Simulation summary

* RbTlIn₂I₃Cl (space group No. 6): DFT (PBEsol) (remark: doubtful: the cell and its end members may not have kept one structure) ΔE_mix vs. P2/m RbTlIn₂I₄ and P2/m RbTlIn₂Cl₄ 19.04 meV/atom